First-principles data

Hf2C (No. 227) | MS-PBEl | theoretical energy gap 0.00 eV
antifluorite dimagnesium carbide | HSE06 | theoretical energy gap 1.40 eV
Cu4Al (No. 65) | PBEsol | theoretical energy gap 0.00 eV
BaSrIr4Ge4 (No. 65) | HISS | theoretical energy gap 0.00 eV
Ag4LaY (No. 216) | HSEsol | theoretical energy gap 0.00 eV
Ga5P4Sb (Imm2), -0.5% biaxial strain in the (100) plane | mBEEF | theoretical energy gap 1.11 eV
GaAl2NP2 (Cm) | LDA | theoretical energy gap 0.43 eV
Al3NP2 (P63mc), at 7.5 GPa | HSEsol | theoretical energy gap 0.91 eV
Cu2CdPbSTe3 (No. 8) | LDA | theoretical energy gap 0.00 eV
Ag2PbO2 (C2/c), -2.4% biaxial strain in the (010) plane | r2SCAN | theoretical energy gap 1.49 eV
TaW3Mo4 (No. 47), in the TaNb3Mo4 lattice | WC | theoretical energy gap 0.00 eV
potassium indium tungstate (KInW2O8) (No. 164), in the RbInW2O8 lattice | evGW0@r2SCAN | theoretical energy gap 7.01 eV